Computed values

Compound	Space group	expt.	Method	Bulk elastic modulus [GPa]
ScYN₂	I4₁/amd	-	PBEsol	188
HgNaP	P6₃mc	-	BLYP	26
C	Ia3̄	C (diamond, Fd-3m): bulk modulus 443 GPa (polycrystal, CVD diamond)	Tersoff (force field)	386
GaBP₂	P4̄m2	-	PBEsol	117